Computed values

- La2ZnO4 (space group P-1), As substituting for O (site 4 of 4), 1 in 16: HSE06 calculated max. energy gap near EF 1.587 eV, calculated HOMO-LUMO gap 1.587 eV, net magnetic moment of the simulation cell (spin only) 1 μ_B, maximum spin magnetic moment on a single atom 0.389 μ_B
- SnBiSbTe4 (space group P2/m), freestanding sheet, layer number N = 1: LDA calculated lowest direct bandgap 0.851 eV